First-principles data

Q: What does DFT (r2SCAN) give for an O atom (bonded to 1 In, 1 Ga and 1 Zn; to 1 In and 2 Ga without the defect; 1.50 Å from the defect) at interstitial H (charge -1; as a hydroxyl; nearest metals Ga at 2.2 Å, Ga at 2.5 Å, Ga at 2.7 Å, Zn at 2.8 Å and In at 3.0 Å) in amorphous InGaZnO4 (remark: such values missed their lab check; a learned potential made the glass; metals trap two of the electrons, and in HSE06 such forms are almost never as stable as charge +1; includes a lasting rearrangement of the glass)?
A: The quadrupole coupling C_Q of ¹⁷O is 3.58 MHz and the field-gradient asymmetry η is 0.49.

Task: estimate the r²SCAN+rVV10 result for a free-standing (100) film of 6 cation layers cut from polar orthorhombic (Pca21) Hf0.5Zr0.5O2 (polar axis c, Hf and Zr in alternate planes, with 1 × (O replaced by NH) on each face per 26 Å² cell) (remark: not checked against measurements).
Answer: polar displacement in the film's middle as a share of the bulk's (along the bulk's direction) 82 %, polar displacement of the cations relative to the anions in the film's middle (in-plane magnitude) 0.238 Å and polar displacement of the cations relative to the anions in the film's middle (toward the positive face) 0.006 Å

Task: estimate the PBE0-D3(BJ) on r²SCAN+rVV10 geometries result for the reaction Si-O + NH3 → Si-NH2 + H-O of one molecule with one Si-O bond in amorphous Si₄₀O₇₀ cell representing SiOₓ at x = 1.75 (one bond selected for low E_product, r = 1.63 Å, θ(Si–O–Si) = 139°, nearest neighbors of attacked Si: 4 O, of leaving O: 2 Si) (remark: the glass is a bond-switching model).
Answer: theoretical gap of the cell at Γ (before the molecule comes) 6.37 eV, theoretical gap of the cell at Γ (with the molecule beside it, before it reacts) 6.16 eV, theoretical gap of the cell at Γ (at the transition state) 6.13 eV and theoretical gap of the cell at Γ (in the product) 6.36 eV

Task: estimate the r²SCAN on r²SCAN+rVV10 geometries result for vanadium-doped 2H-MoSe₂ (P63/mmc) at a doping concentration of 2.0×10²¹ cm⁻³ (12.5% of Mo sites) (layered bulk, periodic dopants (q = 0), undoped r2SCAN+rVV10 cell, w/o SOC) (remark: not checked against measurements).
Answer: mean energy of the minority-spin V d level in the conduction band (above the valence band edge) 1.82 eV, bottom of the minority-spin V d level in the conduction band (above the valence band edge) 1.22 eV, top of the minority-spin V d level in the conduction band (above the valence band edge) 2.29 eV, filling of the minority-spin V d level in the conduction band 0.0 % and share on V of the minority-spin V d level in the conduction band 36 %